According to RPBE//rev-vdW-DF2, PtF6 adsorbed on Pt(111) (remark: the same calculation in rev-vdW-DF2 missed its lab check on binding energies) has a harmonic-oscillator adsorption free energy at 10 Pa, 200 °C of -0.87 eV, a harmonic-oscillator adsorption free energy at 10 Pa, 300 °C of -0.61 eV and a harmonic-oscillator adsorption free energy at 10 Pa, 400 °C of -0.35 eV. At the rev-vdW-DF2 level, TaH3Cp2 adsorbed on N-terminated ε-TaN(10-11) (remark: this method missed its lab check on binding energies; an adsorbate's ring lies on the surface, and has nearly left its metal) shows a harmonic-oscillator adsorption free energy at 10 Pa, 200 °C of -2.13 eV, a harmonic-oscillator adsorption free energy at 10 Pa, 300 °C of -1.84 eV and a harmonic-oscillator adsorption free energy at 10 Pa, 400 °C of -1.54 eV.